Calculated properties

Formula & Space group & Case & Theory & Remark & Result \\
\hline
thortveitite-type scandium pyrogermanate & - & ruthenium-for-germanium substitution (RuGe), on 1 of 6 sublattice sites & SG4 & doubtful & calculated largest energy gap near the Fermi level 2.212 eV \\
Heusler AlCo₂Nb & Fm3̄m & (110) face, 8.3 Å thick film & HSE06 hybrid DFT & doubtful & WF 4.53 eV \\
AuCsTe & Pmma & neutral gold on the cesium site (AuCs), 24-atom supercell, referenced to the pure elements & vdW-DF-cx & doubtful: it includes the strain energy of another functional's geometry & ΔE_f 3.68 eV \\
Zr2CoGa & P21/m & (010) surface, 3.7 Å film & DFT-LDA & - & calculated band gap 0.00 eV \\